With LDA, we obtain for hexagonal boron nitride (remark: doubtful) a hole effective mass (harmonic mean over directions) of 0.869 m0.